Computed values

Within r2SCAN+rVV10 with HSE06 band edges, a film of SrCl2(110) (Fm-3m) on Sr2SnS4(100) (Ama2), lattice match 2 is found to have a VBO (SrCl2 relative to Sr2SnS4) of -2.23 eV and a CBO (SrCl2 relative to Sr2SnS4) of 0.833 eV.
Fm-3m BaS(100) on Fm-3m ZrO2(111) was studied in r2SCAN+rVV10 with HSE06 band edges, where its VBO (BaS relative to ZrO2) equals 1.58 eV and its CBO (BaS relative to ZrO2) equals -0.346 eV.
Within r2SCAN+rVV10 with HSE06 band edges, a film of BaWO4(001) (I4_1/a) on BaSrTi2O6(110) (I4mm) [perovskite (100)] is found to have a VBO (BaWO4 relative to BaSrTi2O6) of -1.37 eV and a CBO (BaWO4 relative to BaSrTi2O6) of 1.54 eV.
CaSc2O4(001) (Pnma) on top of PbTe(100) (Fm-3m) was studied in r2SCAN+rVV10, where its work of separation (WoS) equals 0.648 J m-2, its shortest nearest-neighbour distance across the interface equals 2.41 Å and its interfacial dipole energy equals -0.746 eV.
Within r2SCAN+rVV10 with HSE06 band edges, a film of NaBr(100) (Fm-3m) on PdSe2(001) (Pbca) is found to have a VBO (NaBr relative to PdSe2) of -1.98 eV.
Within HSE06 + SOC, Ga0.8125In0.1875As/GaAs on a (001) GaAs substrate is found to have a CBO (GaAs relative to Ga0.8125In0.1875As) of 0.193 eV, a VBO (Ga0.8125In0.1875As relative to GaAs) of 0.0769 eV, a theoretical bandgap of Ga0.8125In0.1875As of 1.03 eV and a theoretical bandgap of GaAs of 1.30 eV.
Within HSE06 + SOC, In0.9375Ga0.0625As/In0.625Al0.375As on In0.75Al0.25As(001) is found to have a CBO (In0.625Al0.375As relative to In0.9375Ga0.0625As) of 0.497 eV, a VBO (In0.9375Ga0.0625As relative to In0.625Al0.375As) of 0.215 eV, a theoretical bandgap of In0.9375Ga0.0625As of 0.333 eV and a theoretical bandgap of In0.625Al0.375As of 1.04 eV.
Within r2SCAN+rVV10, the interface between RuAl(110) and W2C(111) (ζ-Fe2N structure) is found to have an interfacial cleavage energy of 3.67 J m-2, a work of adhesion (capped at twice the metal surface energy) of 3.67 J m-2, a contact angle θ of 68.9 deg and an interlayer distance at the interface of 1.79 Å.